compound & space group & system & theory & remark & specific surface energy [J/m²] & experiment \\
\hline
rhombohedral silver tin chloride AgSnCl$_3$(0001) slab & R$\bar{3}$ & slab thickness = 12.0 Å & AM05 & - & 0.00 & - \\
orthorhombic chromium arsenide CrAs$_2$(010) slab & Cmc2$_1$ & slab thickness = 22.7 Å & rSCAN & doubtful: it includes the strain energy of another functional's geometry & 0.89 & - \\
hexagonal Ba-Ir-Ga compound BaIrGa$_2$(10$\bar{1}$0) slab & P6$_3$/mmc & slab thickness = 3.7 Å & vdW-DF-cx & doubtful: it includes the strain energy of another functional's geometry & 1.23 & - \\
PbSn4S5 & I4 & (100) surface, 4.6 Å film & LDA & doubtful: it includes the strain energy of another functional's geometry & 0.41 & - \\
tetragonal Au-Al compound AuAl(001) slab & P4/nmm & slab thickness = 10.5 Å & r2SCAN+D4 & - & 1.13 & - \\
monoclinic Ag$_2$GeS$_3$(010) slab & Cc & slab thickness = 18.1 Å & rev-vdW-DF2 & doubtful: it includes the strain energy of another functional's geometry & 0.46 & - \\
trigonal radium gallium arsenide RaGaAs(11$\bar{2}$0) slab & P3m1 & slab thickness = 10.9 Å & HSE06 & - & 0.37 & - \\
tetragonal magnesium copper phosphide MgCu$_4$P$_2$(001) slab & P4$_2$/mnm & slab thickness = 7.4 Å & r2SCAN & - & 0.95 & - \\
Ta5Rh & Cmmm & (010) surface, 6.8 Å film & PBEsol & - & 3.03 & - \\
MgCd2STe2 & Cm & (010) surface, 11.0 Å film & PBEsol & - & 0.32 & - \\
monoclinic tantalum niobium oxide TaNbO$_5$(010) slab & P2$_1$/m & slab thickness = 9.6 Å & PBEsol & - & 0.80 & - \\
tetragonal Sc-Co-Ga compound Sc$_5$Co$_4$Ga(101) slab & P4/mmm & slab thickness = 9.2 Å & r2SCAN & doubtful: it includes the strain energy of another functional's geometry & 2.02 & - \\
tetragonal Ir-Cu compound Ir$_8$Cu(110) slab & I4/mmm & slab thickness = 5.7 Å & PET-OMAD-S (machine-learned potential) & - & 3.03 & - \\
CaMg3 & P63/mmc & (10-11) surface, 7.9 Å film & PBEsol & - & 0.70 & - \\
monoclinic Cu-Al compound Cu$_8$Al$_3$(100) slab & C2/m & slab thickness = 4.0 Å & vdW-DF3-opt2 & doubtful: it includes the strain energy of another functional's geometry & 1.89 & - \\
TaV2W3 & P4/mmm & (110) surface, 8.8 Å film & r2SCAN & - & 3.04 & - \\
orthorhombic Pt-In compound Pt$_5$In(010) slab & Cmmm & slab thickness = 6.0 Å & HSE06 & doubtful: it includes the strain energy of another functional's geometry & 1.91 & - \\
monoclinic La-Ni-Au compound La$_2$NiAu$_2$(001) slab & C2/m & slab thickness = 10.5 Å & r2SCAN & - & 0.88 & - \\
monoclinic barium platinum arsenide Ba$_2$PtAs$_2$(010) slab & C2/m & slab thickness = 4.3 Å & PET-OMat-S (machine-learned potential) & - & 0.52 & - \\
monoclinic magnesium yttrium telluride MgY$_2$Te$_4$(010) slab & C2/m & slab thickness = 10.6 Å & PET-OMat-S (machine-learned potential) & - & 0.44 & - \\
rhombohedral scandium indium aluminum nitride ScIn$_2$AlN$_4$(11$\bar{2}$0) slab & R3m & slab thickness = 4.7 Å & r2SCAN+D3(BJ)-ATM & - & 2.54 & - \\
trigonal Nb-Mo compound Nb$_5$Mo$_4$(10$\bar{1}$0) slab & P$\bar{3}$m1 & slab thickness = 7.8 Å & PBEsol & - & 3.08 & - \\
tetragonal Ti-Cu-Zn compound Ti$_3$CuZn$_2$(110) slab & P4/mmm & slab thickness = 7.8 Å & r2SCAN+D3(BJ) & - & 2.25 & - \\
monoclinic bismuth niobium oxide BiNbO$_4$(010) slab & C2/c & slab thickness = 16.8 Å & r2SCAN & - & 0.89 & - \\
famatinite-type In$_{0.25}$Ga$_{0.75}$N(100) slab & - & slab thickness = 9.3 Å & MACE-MPA-0 (machine-learned potential) & - & 1.98 & - \\
Ti3C2O & C2/m & (010) surface, 13.6 Å film & HSE06 & doubtful: it includes the strain energy of another functional's geometry & 2.58 & - \\
cubic Sn(110) slab & Pa$\bar{3}$ & slab thickness = 8.5 Å & BEEF-vdW & doubtful: it includes the strain energy of another functional's geometry & 0.34 & Sn (I41/amd): mean surface energy = 0.673 J/m² (at melting point, in vacuum, zero creep) \\
MgO & P63mc & (11-20) surface, 8.1 Å film & HSE03 & doubtful: it includes the strain energy of another functional's geometry & 1.42 & MgO (Fm-3m): mean surface energy = 1 J/m² (298 K, in vacuum) \\
tetragonal Ta-Nb-Ru-Cu compound Ta$_2$NbRu$_2$Cu(110) slab & P4mm & slab thickness = 6.4 Å & PET-OMat-S (machine-learned potential) & - & 2.05 & - \\
Ti4Pd4Au3 & I4/mmm & (001) surface, 15.7 Å film & r2SCAN & - & 2.05 & - \\
tetragonal Mo-Fe-Pt compound MoFe$_2$Pt$_3$(110) slab & P4/mmm & slab thickness = 3.8 Å & PET-OMat-S (machine-learned potential) & - & 2.19 & - \\
Mg4ZnSe5 & R3m & (11-20) surface, 8.3 Å film & HSE06 & - & 0.45 & - \\